Calculated properties

* hexagonal SrCaHg<sub>4</sub> [P6/mmm]: DFT-r2SCAN crystallographic density D<sub>x</sub> 9.54 g/cc, E<sub>hull</sub> (compound itself excluded from the hull) -4 meV/atom, atomisation energy per atom 1.50 eV per atom, electronic DOS g(E<sub>F</sub>) 0.47 per eV per atom
* tetragonal CdInAlTe<sub>4</sub> [I-4]: r2SCAN+rVV10 crystallographic density D<sub>x</sub> 5.40 g/cc, E<sub>hull</sub> (compound itself excluded from the hull) -3 meV/atom, atomisation energy per atom 3.05 eV per atom
* rhombohedral lithium hexafluoroniobate [R-3]: r2SCAN+rVV10 crystallographic density D<sub>x</sub> 3.60 g/cc, E<sub>hull</sub> (compound itself excluded from the hull) -81 meV/atom, atomisation energy per atom 5.12 eV per atom
* tetragonal (H<sub>3</sub>O)ReO<sub>4</sub> [P4<sub>1</sub>]: r2SCAN+rVV10 crystallographic density D<sub>x</sub> 4.48 g/cc, E<sub>hull</sub> (compound itself excluded from the hull) -2 meV/atom, atomisation energy per atom 4.63 eV per atom
* HfBH [R-3m]: DFT-PBEsol crystallographic density D<sub>x</sub> 11.56 g/cc, electronic DOS g(E<sub>F</sub>) 0.11 per eV per atom
* VBO4 [I41/amd]: DFT-r2SCAN crystallographic density D<sub>x</sub> 4.40 g/cc, E<sub>hull</sub> (compound itself excluded from the hull) 162 meV/atom, atomisation energy per atom 6.05 eV per atom
* tetragonal PrNi<sub>2</sub>As<sub>2</sub> [I4/mmm]: DFT-r2SCAN crystallographic density D<sub>x</sub> 8.10 g/cc, E<sub>hull</sub> (compound itself excluded from the hull) 9 meV/atom, electronic DOS g(E<sub>F</sub>) 0.35 per eV per atom
* orthorhombic Na<sub>2</sub>Ba<sub>4</sub>O [C222]: r2SCAN+rVV10 crystallographic density D<sub>x</sub> 2.92 g/cc, atomisation energy per atom 2.81 eV per atom